IGZO (InGaZnO4) [P2/m], aluminum–vacancy defect pair (Al(Zn)–V(In)), Ga and Zn ordered in rows, charge -1, spin 1/2, on the In site with 6 O at a mean 2.19 Å, about Cs symmetry, nucleus: Zn with 5 O at 1.96 to 2.22 Å, 2.02 Å from the atom with the most spin; r2SCAN on HSE06 geometries (remark: the isotropic part lacks core polarization); ⁶⁷Zn Fermi contact parameter a: -25.0 MHz; ⁶⁷Zn dipolar hyperfine coupling T (A∥ = a_iso + 2T): 3.75 MHz
wurtzite ZnO [P63mc], Co on Zn's site, charge 0, spin 3/2, about C3v symmetry, nucleus: Zn with 4 O at 1.97 to 1.98 Å, 3.21 Å from the atom with the most spin, mean of 3 alike; PBEsol on HSE06 geometries (remark: not a gapped ground state in this method; the isotropic part lacks core polarization); ⁶⁷Zn Fermi contact parameter a: -1.69 MHz; ⁶⁷Zn dipolar hyperfine coupling T (A∥ = a_iso + 2T): 0.25 MHz